Crystal  Space group  Functional  Computed smallest valence-to-conduction band gap at the same k-point [eV]
rubidium tribromide (RbBr₃)  R-3m, rhombohedral  AM05  2.446